DFT results

With DFT (r2SCAN), we obtain for Ti3Ru (Immm, orthorhombic) a Fermi-level DOS projected onto Ti 3d orbitals (per eV per Ti atom) of 1.11 and a Fermi-level DOS projected onto Ru 4d orbitals (per eV per Ru atom) of 0.19.
Calculations on La4Au3Sb8 (P-4m2, tetragonal) with r2SCAN+rVV10 yield a V/N of 27.4 Å³/atom.
Calculations on ZrIrCu (Cmcm, orthorhombic) with DFT (r2SCAN) yield a bulk modulus B0 of 186 GPa.
With DFT (r2SCAN), we obtain for Ti3C2Bi (P6_3/mmc, hexagonal) a ΔEf of -0.73 eV atom⁻¹.
Calculations on PrRuSi2 (P2_1/m, monoclinic) with DFT (r2SCAN) yield a ΔEf of -0.88 eV atom⁻¹.
With DFT (r2SCAN), we obtain for LaCuGa11 (C2/m, monoclinic) a Cu NQCC (absolute value) of 3.55 MHz and a highest zero-field quadrupole resonance frequency of the Cu nuclei of 1.78 MHz.
Calculations on NiP4O11 (P2_1/c, monoclinic) with r2SCAN+U yield a bulk modulus B0 of 36 GPa.
Calculations on Mn2Fe(PO4)3 (C2/c, monoclinic) with r2SCAN+U yield a V/N of 11.9 Å³/atom.
With DFT (r2SCAN), we obtain for La3Fe2Cu2Si4 (Immm, orthorhombic) a Fermi-level DOS projected onto La 5d orbitals (per eV per La atom) of 0.83, a Fermi-level DOS projected onto La 4f orbitals (per eV per La atom) of 0.057, a Fermi-level DOS projected onto Fe 3d orbitals (per eV per Fe atom) of 0.67, a Fermi-level DOS projected onto Cu 3d orbitals (per eV per Cu atom) of 0.091 and a Fermi-level DOS projected onto Si 3p orbitals (per eV per Si atom) of 0.16.
With DFT (r2SCAN), we obtain for CoNi2Cu (R-3m, rhombohedral) an imaginary dielectric function ε2 (interband only) at 0.5 eV of 67, an imaginary dielectric function ε2 (interband only) at 0.75 eV of 40, an imaginary dielectric function ε2 (interband only) at 1 eV of 30, an imaginary dielectric function ε2 (interband only) at 1.25 eV of 28, an imaginary dielectric function ε2 (interband only) at 1.5 eV of 26 and an imaginary dielectric function ε2 (interband only) at 2 eV of 17.
Calculations on Tl2Zn3RhF12 (C2/m) with DFT (r2SCAN) yield an electron occupation of the 4d subshell per rhodium atom of 6.6, an occupied Rh 4d band centre relative to the VBM of -3.52 eV, an electron occupation of the 2p subshell per fluorine atom of 5.7 and an occupied F 2p band centre relative to the VBM of -3.59 eV.
With r2SCAN+U, we obtain for CaTi2O4 (I4_1/a, tetragonal) a mean local plus induced spin moment per Ti atom of 1 Bohr magnetons.